First-principles data

a-InGaZnO4 (cooling rate 270 K/ps), O atom (bonded to 1 Ga and 2 Zn; 2.97 Å from the defect) at an O vacancy (charge 0; the missing O was bonded to 2 Ga and 1 Zn; nearest metals Zn at 1.6 Å, Ga at 1.8 Å, Ga at 1.8 Å, Zn at 3.2 Å and In at 3.4 Å) / r2SCAN meta-GGA (remark: not checked against measurements; a learned potential made the glass; with the core hole its sign may differ) / initial-state O 1s binding-energy shift (relative to its element's mean in the defect-free film) 0.04 eV / initial-state O 1s binding-energy shift (relative to the same atom without the defect) 0.23 eV